A (001) surface slab of CoTi (around 8 angstroms thick, outermost cobalt swapped out for iridium) was studied in DFT (PBEsol), where its E_vac − E_F equals 4.71 eV.